Calculated properties

Within r²SCAN+rVV10, a substrate-free HfO$_{2}$ film with a thickness of 8 cation layers, cut parallel to the (011) plane of the polar Pca21 crystal (polar c axis, coverage of 3 NH$_{3}$ per 37 Å² on each face) (remark: not checked against measurements) is found to have an out-of-plane distance between metal-ion layers 1 and 2, numbered from the positively poled face of 1.509 Å, an out-of-plane distance between metal-ion layers 2 and 3, numbered from the positively poled face of 1.927 Å, an out-of-plane distance between metal-ion layers 3 and 4, numbered from the positively poled face of 1.743 Å, an out-of-plane distance between metal-ion layers 4 and 5, numbered from the positively poled face of 1.838 Å, an out-of-plane distance between metal-ion layers 5 and 6, numbered from the positively poled face of 1.747 Å and an out-of-plane distance between metal-ion layers 6 and 7, numbered from the positively poled face of 1.829 Å.